Calculations on Co on Si's site in 3C-SiC (F-43m) (net spin 1 μB at charge 0 and 2 μB at charge -1, in a metastable form at charge -1) with HISS (remark: such barriers missed their lab check, and real ones can be far lower) yield a Marcus-theory energy barrier to electron capture, initial charge 0 of 0.64 eV and a Marcus hole-capture barrier, q = -1 of 0.95 eV. Calculations on gaseous C2F6 (name: hexafluoroethane) with binary-encounter-Bethe (BEB) theory on G0W0 levels//ωB97X-D3(BJ) (remark: not checked against measurements) yield an electron-impact total ionization cross section (TICS) at 200 eV of 8.98 Å², an electron-impact total ionization cross section (TICS) at 500 eV of 6.09 Å² and an electron-impact total ionization cross section (TICS) at 1000 eV of 3.92 Å². Calculations on an In atom (bonded to 6 O; 3.88 Å from the defect) at an O vacancy holding two H (charge +2; as one H on metal and a hydroxyl; the missing O was bonded to 2 Ga and 1 Zn; nearest metals Ga at 1.8 Å, Zn at 1.9 Å, Ga at 2.8 Å, Ga at 3.2 Å and In at 3.5 Å) in amorphous In-Ga-Zn oxide (In:Ga:Zn = 10:1:1) with LAK on r2SCAN geometries (remark: such values missed their lab check, which had only other elements; a learned potential made the glass) yield a ¹¹⁵In C_Q of -154 MHz. With rev-vdW-DF2, we obtain for the band of the Si-O stretch of OH bonded to Si (mixed with the symmetric Si-O stretch of OH bonded to Si; motion of the slab's own bonds; the 3rd highest in wavenumber of 3 such; one mode per cell) at the reacting site after the step O-H* + SiMe3Cl → O-SiMe3* + HCl on amorphous SiO2 with 4.1 OH per nm² (1.5 nm² cell) (remark: one small patch, and a learned potential made the glass; the product may have lower forms) a mean bond distance of the stretching bonds of 1.646 Å. Calculations on the gas-phase protolysis Pt(CH3)(NH2)(CO)2 + NH3 → Pt(NH2)2(CO)2 + CH4 with ωB97X-D3(BJ) yield an entropy change from separated reactants to the transition state on the singlet potential energy surface at 298 K and 1 bar of -147.1 J/(mol K) and a ZPE contribution to ΔH‡ relative to the separated reactants on the singlet surface of -8.6 kJ/mol. Calculations on an O atom (neighbours In at 2.01 Å (which has 5 O), In at 2.12 Å (4 O), In at 2.15 Å (6 O); 3.02 Å from the defect) at an O vacancy (charge 0; the missing O was bonded to 3 In and 1 Ga; nearest metals In at 1.8 Å, Ga at 1.9 Å, In at 2.6 Å, In at 3.4 Å and In at 3.6 Å) in amorphous phase of In-Ga-Zn-O with 2:1:1 cation stoichiometry (1 eV smearing, energy calibration from the experimental ZnO peak position) with LAK with a full core hole on r2SCAN geometries (remark: such values missed their lab check; a learned potential made the glass) yield an oxygen K-edge XAS onset (0.25 Mb cross-section threshold) of 530.99 eV, an O K-edge XAS centroid (528–548 eV) of 537.93 eV, an O K-edge XANES peak energy (peak 1 of 2) of 532.8 eV and an energy of the 2nd of 2 peaks in the O K-edge XANES of 538.5 eV. Calculations on an antiparallel bilayer of GaSe-type AlTe midway between AbbA BaaB and AbbA CbbC stacking (stacking listed bottom to top, anions in uppercase) with DFT-LDA (remark: not checked against measurements) yield an energy relative to AbbA BaaB stacking of 19.41 meV per unit cell and a vertical distance between the nearest atomic planes of adjacent layers of 3.517 Å. Calculations on substitutional F on the O site in amorphous In-Ga-O (In:Ga = 2:1) (relative to half a molecule each of F$_2$ and O$_2$, electron chemical potential at the CBM, O site with original nearest neighbours Ga at 1.87, 1.89 Å and In at 2.41, 2.47 Å) with HSE06 hybrid DFT (remark: a learned potential made the glass; not checked against measurements; one site in one model; includes a lasting rearrangement of the glass) yield an energy required to form the defect in charge state +1 of -0.45 eV. Calculations on an H atom (neighbours Ga at 1.87 Å (which has 4 O), In at 1.95 Å (5 O); nearest O at 2.40 and 2.56 Å) at interstitial H (charge -1; as H on metal; nearest metals Ga at 1.9 Å, In at 1.9 Å, Ga at 3.0 Å, Ga at 3.2 Å and Ga at 3.3 Å) in amorphous phase of In-Ga-Zn-O with 2:3:1 cation stoichiometry with LAK on r2SCAN geometries (remark: such values missed their lab check, which had only other elements; a learned potential made the glass; usually not the lowest form at this charge; the sign means little, as η is near 1) yield a nuclear quadrupole coupling constant C_Q of ²H of 0.029 MHz and a quadrupole asymmetry parameter η of 0.97. With r2SCAN+rVV10, we obtain for an O atom (in MoO2; bonded to Mo, and to Hf of the surface) of the adsorbed product of the step O-H* + O-MoO2Cl* → (O)2MoO2* + HCl (earlier: MoO2Cl2 binds at O-H and loses Cl as HCl) on hydroxylated (001) face of monoclinic-phase HfO$_2$ bearing 7.6 bridging OH groups per square nanometer (adsorbed at an areal density of 0.95/nm²) (remark: the product may have lower forms) an O–Mo bond length of 1.79 Å, an O–Hf(surf) bond length of 2.17 Å and a z − z(top heavy atom of the adsorbate-free surface) of 0.7 Å. With optB88-vdW//rev-vdW-DF2, we obtain for the elementary step SiH$_3$Cl* → SiH$_3$* + Cl* on CoSi$_2$(111) (Si termination) with N,N'-diisopropylacetamidinate pre-adsorbed at 1.3 per nm² (1.49 nm² cell, iPr-amd: N,N'-diisopropylacetamidinate) (remark: not checked against measurements) a reaction energy with each species adsorbed separately of -0.56 eV. With ωB97X-D3(BJ), we obtain for the post-abstraction complex for Ga(C$_2$H$_5$)$_3$ + O → Ga(CH$_3$CH)(C$_2$H$_5$)$_2$ + OH (gas phase) (total spin 1) a ΔS with respect to the free reactants at 298 K and 1 bar of -90.1 J/(mol K), a length of the additional Ga-O bond between the two reactants of 1.82 Å, a MBO of the extra Ga–O bond between the two reactants of 1.08, a Hirshfeld charge of the first reactant fragment of 0.42 e and a net spin population on the first reactant fragment of 1.96. With DD-r2SCAN, we obtain for a vacancy of O next to a vacancy of Zr in HfZrO4 (Pc) (on the O site with 2 Hf + 1 Zr neighbours at a mean 2.11 Å, net spin 1 μB at charge +1 and 0 μB at charge 0, in a metastable form at charge 0) (remark: such barriers missed their lab check, and real ones can be far lower) an electron capture barrier E$_b$ (classical, CCD, initial charge state q = +1) of 1.47 eV and a Marcus-theory energy barrier to electron capture, initial charge +1 of 1.24 eV. Calculations on an ordered monolayer of the amine C6H7N (R-NH2 → RNH2*, R = phenyl) on uncoated NiAl(110) substrate with r2SCAN+rVV10 on rev-vdW-DF2 geometries (remark: this kind of calculation missed its lab check) yield an energetically most favourable coverage on a per-molecule basis, of 3.46 and 4.33 of 3.46 molecules/nm². Calculations on the surface reaction CHOH(a) → COH(a) + H(a) on the Si termination of HfSi(210) (unit cell axes b < c < a) with optB88-vdW//rev-vdW-DF2 (remark: not checked against measurements) yield a reaction energy with each species adsorbed separately of 0.47 eV. Calculations on I trapped at a vacancy of Ir in IrSi (Pnma) with r2SCAN meta-GGA (remark: not checked against measurements; the lowest interstitial has a host atom off its site, which may take a high barrier to reach; the small cell strains the interstitial, raising its energy) yield a log₁₀ c$_v$ for 50% I trapping at 100 °C (c$_v$ in vacancies per host atom) of -28.0, a log₁₀ c$_v$ for 50% I trapping at 400 °C (c$_v$ in vacancies per host atom) of -15.5 and a log₁₀ c$_v$ for 50% I trapping at 800 °C (c$_v$ in vacancies per host atom) of -9.7.